First-principles data

Q: What does GAM give for HfSe2I2 (C2/m)?
A: The direction-averaged hole mass mh (harmonic mean) is 1.861 m₀.

Task: estimate the r²SCAN+D3(BJ)-ATM result for Ba1 Cu2 Mg1 O8 V2 (P-3, #147).
Answer: direction-averaged hole mass mh (harmonic mean) 3.255 m₀

Task: estimate the HLE17 result for Na1 O6 Pb2 Sc1 (R3, #146) (remark: doubtful).
Answer: direction-averaged hole mass mh (harmonic mean) 4.339 m₀

Q: What does mBEEF give for Ba4 Hf1 O8 Sn1 (Cmmm, #65)?
A: The direction-averaged hole mass mh (harmonic mean) is 2.089 m₀.

Q: What does r2SCAN give for Cd2 K2 S1 Se2 (C2/m, #12) (remark: doubtful)?
A: The direction-averaged hole mass mh (harmonic mean) is 0.743 m₀.

Task: estimate the TASK result for K1 Li1 S1 (P-6m2, #187) (remark: doubtful).
Answer: direction-averaged hole mass mh (harmonic mean) 1.322 m₀

Task: estimate the r2SCAN result for AgGa2PSe2 (I-4m2).
Answer: direction-averaged hole mass mh (harmonic mean) 0.253 m₀

Q: What does r2SCAN give for YAl2GaN4 (Pmm2)?
A: The direction-averaged hole mass mh (harmonic mean) is 1.558 m₀.

Task: estimate the r2SCAN result for Ag5 Ba2 Bi1 Se6 (C2/m, #12).
Answer: direction-averaged hole mass mh (harmonic mean) 0.843 m₀ and highest Γ-point phonon frequency of the simulation cell 229.6 cm⁻¹

Task: estimate the r2SCAN result for Na2 Sb1 Se4 Y1 (P2/m, #10).
Answer: direction-averaged hole mass mh (harmonic mean) 0.415 m₀

Task: estimate the PBEsol result for ordered Cd0.8Zn0.2S0.2Te0.8 (R3m, #160) (remark: doubtful: the gap is so narrow that the bands may be inverted).
Answer: direction-averaged hole mass mh (harmonic mean) 0.128 m₀

Task: estimate the LDA result for Al4 Ga1 P3 Se3 (Pmm2, #25).
Answer: direction-averaged hole mass mh (harmonic mean) 0.686 m₀ and E_mix (ref. Ga5P3Se3 and Al5P3Se3, both Pmm2) -7.466 meV/atom

Q: What does PBEsol give for Cd1 P2 Rb4 (R-3m, #166)?
A: The direction-averaged hole mass mh (harmonic mean) is 1.872 m₀, the shear modulus (VRH average) is 7.36 GPa, the Hill-averaged Young's modulus is 19.09 GPa, the elastic modulus C11 is 27.20 GPa and the elastic modulus C12 is 10.11 GPa.

Task: estimate the HSE06 result for Ag1 K3 Na2 Te3 (Amm2, #38).
Answer: direction-averaged hole mass mh (harmonic mean) 0.549 m₀

Task: estimate the HLE16 result for SrSiP2 (I-42d).
Answer: direction-averaged hole mass mh (harmonic mean) 0.533 m₀

Task: estimate the PBEsol result for InGa3S4 (Pm) (remark: doubtful).
Answer: direction-averaged hole mass mh (harmonic mean) 0.618 m₀

Q: What does PBEsol give for Br3 I2 Nb1 Rb2 Se1 (Fmm2, #42) (remark: doubtful)?
A: The direction-averaged hole mass mh (harmonic mean) is 1.081 m₀.

Task: estimate the PBEsol result for K3Nb2BiO9 (P-3m1) (remark: doubtful).
Answer: direction-averaged hole mass mh (harmonic mean) 1.394 m₀

Q: What does PBEsol give for Mg1 S1 Se1 Te1 Zn2 (Cm, #8) (remark: doubtful)?
A: The direction-averaged hole mass mh (harmonic mean) is 0.336 m₀.

Q: What does r2SCAN give for Ca1 F6 Th1 (Fm-3m, #225) (remark: doubtful)?
A: The direction-averaged hole mass mh (harmonic mean) is 2.015 m₀.

Q: What does r2SCAN give for Pb3 S3 Se2 Sn2 (R3m, #160) (remark: doubtful: the gap is so narrow that the bands may be inverted)?
A: The direction-averaged hole mass mh (harmonic mean) is 0.084 m₀.

Q: What does WC give for Br2 Cs2 K2 O1 (I4/mmm, #139) (remark: doubtful)?
A: The direction-averaged hole mass mh (harmonic mean) is 1.810 m₀.

Q: What does LDA give for Al1 K1 O4 Sn1 (I-4, #82) (remark: doubtful: it relaxed to a cell whose proportions differ from the given one's by over 8%)?
A: The direction-averaged hole mass mh (harmonic mean) is 3.958 m₀.

Q: What does WC give for Be1 Mg2 P2 (P3m1, #156)?
A: The direction-averaged hole mass mh (harmonic mean) is 0.421 m₀.

Task: estimate the mTASK result for K1 Nb1 S3 (R-3, #148) (remark: doubtful).
Answer: direction-averaged hole mass mh (harmonic mean) 0.791 m₀

Q: What does mTASK give for Pt1 S3 Se3 Sn2 (Cm, #8)?
A: The direction-averaged hole mass mh (harmonic mean) is 0.693 m₀.

Task: estimate the r2SCAN result for Al1 O3 Sc1 (P2_1/m, #11) (remark: doubtful: two programs disagree under PBEsol).
Answer: direction-averaged hole mass mh (harmonic mean) 0.942 m₀

Q: What does r²SCAN+D3(BJ) give for As1 P1 Te3 (Cm, #8) (remark: doubtful: the gap is so narrow that the bands may be inverted)?
A: The direction-averaged hole mass mh (harmonic mean) is 0.159 m₀.

Task: estimate the PBEsol result for SnHf4O9 (C2) (remark: doubtful: two programs disagree under PBEsol).
Answer: direction-averaged hole mass mh (harmonic mean) 2.242 m₀

Task: estimate the r²SCAN+D3(BJ)-ATM result for Ag1 Cd1 Sc1 Se3 (Cm, #8) (remark: doubtful).
Answer: direction-averaged hole mass mh (harmonic mean) 0.654 m₀

Task: estimate the MS-B86bl result for Hf2 S3 Se3 Ti1 (R3, #146).
Answer: direction-averaged hole mass mh (harmonic mean) 0.266 m₀

Q: What does PBEsol give for Pb6S2Se3Te (C2/m) (remark: doubtful: the gap is so narrow that the bands may be inverted)?
A: The direction-averaged hole mass mh (harmonic mean) is 0.103 m₀.